First-principles data

DFT (LDA) run on bilayer of WSiGeN4 (N-Si-N-W-N-Ge-N from the bottom) on WSi2N4 midway between AbBcBbA BaAcAaB and AbBcBbA CbBaBbC stacking, bottom-up stacking notation, uppercase anions, strained into a commensurate 1×1 cell (remark: not checked against measurements) finished: energy relative to AbBcBbA BaAcAaB stacking = 36.73 meV per unit cell, interlayer spacing between the facing atomic planes = 3.113 Å, electrostatic potential step (vacuum above minus below) = -538.1 mV